a 6-layer stack of WSe2 in AbA BcB AbA BcB AbA BcB stacking, sites lettered from the bottom, anions in capitals by r²SCAN+rVV10 -> interlayer distance between the facing atomic planes of layers 1 and 2 from the bottom 3.274 Å, interlayer distance between the facing atomic planes of layers 2 and 3 from the bottom 3.264 Å, interlayer distance between the facing atomic planes of layers 3 and 4 from the bottom 3.264 Å, interlayer distance between the facing atomic planes of layers 4 and 5 from the bottom 3.265 Å, interlayer distance between the facing atomic planes of layers 5 and 6 from the bottom 3.276 Å
5-layer stack of MoS2 in AbA CaC AbA BaB AcA stacking, sites labeled bottom to top, uppercase for anions and lowercase for cations by optB86b-vdW (remark: not checked against measurements) -> interlayer distance between the facing atomic planes of layers 1 and 2 from the bottom 3.038 Å, interlayer distance between the facing atomic planes of layers 2 and 3 from the bottom 3.036 Å, interlayer distance between the facing atomic planes of layers 3 and 4 from the bottom 3.059 Å, interlayer distance between the facing atomic planes of layers 4 and 5 from the bottom 3.038 Å
a 5-layer stack of WS2 in AbA BcB AbA BaB AcA stacking, sites lettered from the bottom, anions in capitals by rev-vdW-DF2 (remark: not checked against measurements) -> interlayer distance between the facing atomic planes of layers 1 and 2 from the bottom 3.051 Å, interlayer distance between the facing atomic planes of layers 2 and 3 from the bottom 3.050 Å, interlayer distance between the facing atomic planes of layers 3 and 4 from the bottom 3.056 Å, interlayer distance between the facing atomic planes of layers 4 and 5 from the bottom 3.051 Å